With r2SCAN+rVV10, we obtain for Cu1 F12 Os2 in P-1, #2 a nearest neighbours (Os–F) of 1.84 Å and a nearest neighbours (Cu–F) of 1.93 Å.
Calculations on Zr3Au2Al4 in C2/m with r²SCAN yield a mean Bader charge (Zr) of 1.34 e, a mean Bader charge (Au) of -2.71 e and a mean Bader charge (Al) of 0.35 e.
With r2SCAN+rVV10, we obtain for C<sub>2</sub>H<sub>5</sub>FeN<sub>2</sub>O<sub>3</sub>S in C2/c, #15 an energy above hull of 457 meV/atom, a cohesive energy of 4.13 eV/atom and a density of 2.16 g/cm³.
Calculations on Mg<sub>3</sub>B<sub>7</sub>O<sub>13</sub>F boracite with r²SCAN yield a distance to the next valence band of 0.00 eV.
Calculations on As3 Ni4 Sb1 Sr2 in P-4m2, #115 with r²SCAN yield a reflectance (450 nm) of 29 %, a reflectance (550 nm) of 40 %, a reflectance (633 nm) of 48 % and a reflectance (650 nm) of 50 %.
With r²SCAN, we obtain for Ga1 Pd6 Sb1 in P4/mmm, #123 an interband ε2 (0.5 eV) of 39, an interband ε2 (0.75 eV) of 43, an interband ε2 (1 eV) of 47, an interband ε2 (1.25 eV) of 53, an interband ε2 (1.5 eV) of 46 and an interband ε2 (2 eV) of 36.
Calculations on In3 Ti7 in C2/m, #12 with r²SCAN yield a largest spin moment within a sphere of 0.97 μB.
Calculations on Au1 Ga1 V6 in Pm-3, #200 with r²SCAN yield a sizes of spin moments (with spin-orbit coupling, V) of 1.09 μB.
Calculations on Pt1 S5 Y7 in Cmcm, #63 with r²SCAN yield a mean Bader charge (Y) of 1.63 e, a mean Bader charge (Pt) of -2.92 e and a mean Bader charge (S) of -1.70 e.
Calculations on F5 Mo1 Na1 O1 Rb2 in Fmm2, #42 with r2SCAN+U yield an energy of formation of -2.83 eV per atom.
Calculations on Ir1 La1 Pd1 in Imma, #74 with r²SCAN yield a nearest neighbours (Pd–Pd) of 2.71 Å, a nearest neighbours (Ir–Ir) of 2.74 Å and a nearest neighbours (La–Ir) of 3.20 Å.
With r2SCAN+U, we obtain for Fe1 Ga2 O8 Te1 in Cmmm, #65 a nearest neighbours (Fe–O) of 1.88 Å, a nearest neighbours (Te–O) of 1.91 Å and a nearest neighbours (Ga–O) of 1.94 Å.